Computed values

formula	space group	system	lab value	theory	remark	result
BeCd$_{2}$O$_{3}$	#36	-	-	r2SCAN, from the elastic constants	-	v$_{L}$ (polycrystal) 5.48 km s⁻¹; S-wave velocity V$_{S}$ of the polycrystalline aggregate 2.55 km s⁻¹; Debye temperature θ$_{D}$ calculated from elastic constants 373 K
AlMg$_{2}$Sc	#99	-	-	DFT-r2SCAN	the magnetic order is undecided	total magnetic moment per atom 0.11 μB/atom
As$_{4}$Se$_{8}$Si	#216	bands: hse06, direction: fastest, kelvin: 300, field: 100, length: 50, mass: 0.5	-	ensemble Monte Carlo (on r2SCAN's valleys corrected by HSE06, with an input set by hand)	with an input chosen by hand, with imaginary phonons left out	Monte Carlo electron mobility along the field 46 cm²/Vs
monazite-type O$_{4}$PTb	-	-	O4PTb (zircon, I41/amd): highest zone-centre phonon = 1049 cm⁻¹ (single crystal, 298 K, highest Raman-active mode, B1g internal; 11 of 12 expected Raman modes observed, polarized Raman)	DFT-r2SCAN	-	γ$_{min}$ for Γ-point modes with ω > 50 cm⁻¹ -0.70; Grüneisen parameter γ of the highest Γ-point mode 0.60; pressure derivative of the highest zone-centre vibrational frequency 4.89 cm⁻¹ per GPa; highest zone-centre vibrational wavenumber excluding the longitudinal-optical (LO) shift 1113 cm^-1; frequency–pressure slope of the highest-lying Raman line 4.56 cm⁻¹ per GPa; bulk modulus K under hydrostatic loading 137 GPa
PbGe3	P-4m2	wavelength: 1000, thickness: 10	-	r2SCAN+rVV10, for the best-conducting or the mean polarisation	above a zero of ε1 at 0.32 eV that is too damped to count	lowest plasmon energy ħω_p (highest-conductivity or averaged polarization) 14.75 eV
Cu$_{2}$HgO$_{4}$	#88	gap: HSE06	-	Meep, on r2SCAN with the gap of HSE06	-	reticle-induced offset in best focus between two pitches 8.6 nm; image contrast of the mask's dense lines 95.5 %
GeScTe$_{4}$	#2	-	-	HSE06+D3	-	total magnetic moment per atom 0.00 μB/atom
SmAlO3	Pnma	-	-	a fit to the RPA's screening (on r2SCAN's bands)	-	range-separation parameter 1.46 Å⁻¹